First-principles data

InGaZnO4 with an amorphous structure, O atom (bonded to 1 In, 1 Ga and 1 Zn; 2.80 Å from the defect) at an O vacancy (charge +2; the missing O was bonded to 1 In and 3 Zn; nearest metals Zn at 2.2 Å, In at 2.2 Å, Zn at 2.4 Å, Zn at 2.5 Å and Zn at 3.3 Å) by HSE06 on r2SCAN geometries (remark: such values missed their lab check; a learned potential made the glass) => quadrupole coupling C_Q of ¹⁷O 6.15 MHz